Simulation summary

transition-state theory on optB88-vdW//r2SCAN+rVV10 gives HfCl4 adsorbed on a full inhibitor layer of phenylphosphonic acid (bound by PhPO3H2 + OH* → PC6H5O3* + H* + H2O; 3.3 per nm²), less one molecule per cell, on amorphous HfO2 with 6.7 OH per nm² (1.19 nm² cell) (remark: not checked against measurements; one patch of a glass that a learned potential made; with estimated vibrations) an Arrhenius activation energy of molecular desorption at 250 °C of 1.59 eV, a log10[k_des,mol (s⁻¹)] at 150 °C of -1.2, a log10[k_des,mol (s⁻¹)] at 250 °C of 2.5 and a log10[k_des,mol (s⁻¹)] at 350 °C of 4.9. transition-state theory on r2SCAN+rVV10 gives the reaction [C2H3O2]* + Mo(CO)6 → [C2H3O2]Mo(CO)5* + CO at a full inhibitor layer of acetic acid (bound by AcOH → C2H3O2* + ½ H2; 5.6 per nm²) on pristine TiN(100) (supercell area 1.78 nm², p_gas = 10 Pa) (remark: not checked against measurements; other bonds change too; with estimated vibrations) a lg(r_net / s⁻¹) per site, competing pathways excluded, T = 150 °C of -23.7, a lg(r_net / s⁻¹) per site, competing pathways excluded, T = 250 °C of -19.6 and a lg(r_net / s⁻¹) per site, competing pathways excluded, T = 350 °C of -16.7.